Simulation summary

Within harmonic transition-state theory on RPBE//rev-vdW-DF2, the dissociation of adsorbed SiHBr3 into adsorbed SiBr3 and H on Mo(110) (remark: it probably has a faster way to split; the saddle is mainly another motion than the bond's breaking; further bonds break past the saddle) is found to have a base-10 logarithm of the per-site reverse rate constant in s⁻¹ at 300 °C and unit coverages of 2.9 and a log10 of the fraction of gas-phase collisions with the surface that lead to reaction at 300 °C of -6.5. Within harmonic transition-state theory on rev-vdW-DF2, the elementary step N2H4* + Cl* ⟶ NH2NH* + HCl* on Cl-precovered Ru(0001) at 6.9 Cl per nm² (slab cell with a surface area of 1.02 nm²) (remark: this method missed its lab check on clean surfaces' barriers; an adsorbed state may be short-lived; the barrier may be too high, as the path starts above the reactants' lowest state) is found to have a base-10 logarithm of the per-site reverse rate constant in s⁻¹ at 300 °C and unit coverages of 10.0.